ε-Ag3Sn was studied in r²SCAN, where its theoretical density equals 9.76 g/cc, its E_compound − E_competing phases equals 19 meV/atom, its cohesive energy (E_coh) equals 2.95 eV atom⁻¹ and its density of states at the Fermi level equals 0.26 per eV per atom. Experimentally, Ag3Sn (Pmmn) has a density of 9.83 g/cm³ (aged filings).
CuHg2AlTe4 [I-4] was studied in r²SCAN+rVV10, where its theoretical density equals 6.80 g/cc, its E_compound − E_competing phases equals -5 meV/atom and its cohesive energy (E_coh) equals 2.69 eV atom⁻¹.
CdAs [Pbca] was studied in r²SCAN, where its theoretical density equals 6.50 g/cc, its E_compound − E_competing phases equals 11 meV/atom and its cohesive energy (E_coh) equals 2.12 eV atom⁻¹. As measured, it has a density of 6.63 g/cm³ (orthorhombic).
Within HSE, La3NdGa4O12 [Pm] is found to have a theoretical density of 7.30 g/cc and an E_compound − E_competing phases of 22 meV/atom.
Within HSEsol, CaAg4Zn7In4Te16 [I-4] (without spin polarization) is found to have a theoretical density of 5.71 g/cc.
Within r²SCAN+rVV10, AgAlSnSe4 [I-4] is found to have a theoretical density of 5.09 g/cc, an E_compound − E_competing phases of 16 meV/atom and a cohesive energy (E_coh) of 3.61 eV atom⁻¹.
Within r²SCAN+rVV10, Ag2Al2SeS3 [C2] is found to have a theoretical density of 4.25 g/cc, an E_compound − E_competing phases of 3 meV/atom and a cohesive energy (E_coh) of 4.07 eV atom⁻¹.
Within r²SCAN, ErNb2Fe9 [R-3m] is found to have a theoretical density of 8.52 g/cc, an E_compound − E_competing phases of 5 meV/atom and a density of states at the Fermi level of 0.58 per eV per atom.
fergusonite YNbO4 was studied in r²SCAN, where its theoretical density equals 5.53 g/cc, its E_compound − E_competing phases equals -113 meV/atom and its cohesive energy (E_coh) equals 7.12 eV atom⁻¹. In experiments on it, the density is 5.57 g/cm³ (β-fergusonite, calculated from cell).
HfCd [P4/nmm] was studied in r²SCAN, where its theoretical density equals 11.34 g/cc, its E_compound − E_competing phases equals -13 meV/atom, its cohesive energy (E_coh) equals 3.81 eV atom⁻¹ and its density of states at the Fermi level equals 0.50 per eV per atom.
Ag8Cu8Zn7ZrSn8Se32 [I-4] was studied in r²SCAN+rVV10, where its theoretical density equals 5.69 g/cc, its E_compound − E_competing phases equals 61 meV/atom, its cohesive energy (E_coh) equals 3.41 eV atom⁻¹ and its density of states at the Fermi level equals 0.13 per eV per atom.
Mg2ZnP2 [P3m1] was studied in r²SCAN+rVV10, where its theoretical density equals 3.22 g/cc, its E_compound − E_competing phases equals 12 meV/atom and its cohesive energy (E_coh) equals 3.12 eV atom⁻¹.
Within r²SCAN, Sc6AsS3 [C2/m] is found to have a theoretical density of 3.57 g/cc, an E_compound − E_competing phases of 47 meV/atom, a cohesive energy (E_coh) of 5.15 eV atom⁻¹ and a density of states at the Fermi level of 0.40 per eV per atom.
Sc3S [Cmcm] was studied in r²SCAN+rVV10, where its theoretical density equals 3.50 g/cc, its E_compound − E_competing phases equals 64 meV/atom, its cohesive energy (E_coh) equals 4.95 eV atom⁻¹ and its density of states at the Fermi level equals 0.68 per eV per atom.
Ag2CdGeTe4 [I-4] was studied in r²SCAN+rVV10, where its theoretical density equals 5.96 g/cc, its E_compound − E_competing phases equals 4 meV/atom and its cohesive energy (E_coh) equals 2.87 eV atom⁻¹.
CaCuF5 [C2/c] was studied in r²SCAN, where its theoretical density equals 3.42 g/cc, its E_compound − E_competing phases equals 9 meV/atom and its cohesive energy (E_coh) equals 4.24 eV atom⁻¹.
Within r²SCAN, ordered Hf0.75Ti0.25V2 [Cm] is found to have a theoretical density of 8.43 g/cc, an E_compound − E_competing phases of 56 meV/atom, a cohesive energy (E_coh) of 5.04 eV atom⁻¹ and a density of states at the Fermi level of 1.43 per eV per atom.
Within r²SCAN+rVV10, Ba2YInTe5 [Cmc2_1] is found to have a theoretical density of 5.68 g/cc, an E_compound − E_competing phases of -10 meV/atom and a cohesive energy (E_coh) of 4.23 eV atom⁻¹.
Mg2Co3Si [R-3m] was studied in r²SCAN, where its theoretical density equals 5.30 g/cc, its E_compound − E_competing phases equals -27 meV/atom, its cohesive energy (E_coh) equals 3.91 eV atom⁻¹ and its density of states at the Fermi level equals 0.56 per eV per atom.
Ag2CdSiTe2Se2 [C2] was studied in r²SCAN+rVV10, where its theoretical density equals 5.68 g/cc, its E_compound − E_competing phases equals 57 meV/atom and its cohesive energy (E_coh) equals 3.15 eV atom⁻¹.
Sc3Sb2Te [Immm] was studied in r²SCAN, where its theoretical density equals 5.50 g/cc, its E_compound − E_competing phases equals 15 meV/atom, its cohesive energy (E_coh) equals 4.45 eV atom⁻¹ and its density of states at the Fermi level equals 0.38 per eV per atom.
Cd2AuAlSe4 [I-42m] was studied in r²SCAN+rVV10, where its theoretical density equals 6.09 g/cc, its E_compound − E_competing phases equals 70 meV/atom and its cohesive energy (E_coh) equals 3.26 eV atom⁻¹.
Zr3CTe [Pnma] was studied in r²SCAN+rVV10, where its theoretical density equals 7.38 g/cc, its E_compound − E_competing phases equals 128 meV/atom, its cohesive energy (E_coh) equals 6.43 eV atom⁻¹ and its density of states at the Fermi level equals 0.29 per eV per atom.
Within r²SCAN, Sc3Ni2Ga9 [Immm] is found to have a theoretical density of 6.54 g/cc, an E_compound − E_competing phases of 29 meV/atom, a cohesive energy (E_coh) of 3.89 eV atom⁻¹ and a density of states at the Fermi level of 0.34 per eV per atom.